Computed values

Formula, Symmetry, Case, Theory, Remark, Change in unrelaxed cleavage energy per Se atom with respect to the pristine crystal [eV], "Critical stress σc for rigid cleavage, estimated at the r²SCAN peak-stress opening [GPa]", "Peak traction change Δσ_max/σ_max,0 relative to the pure crystal (estimated at the r²SCAN peak opening) [%]"
Cu, Fm-3m, "(111) cleavage through a layer of substitutional Se on Cu sites, Se areal density 4.52 nm⁻², i.e. 1 per 4 in-plane primitive cells, uncharged cell, interlayer spacing 2.06 Å at the cut", RPBE on rescaled r2SCAN geometries, not checked against measurements, -1.28, 11.5, -33.8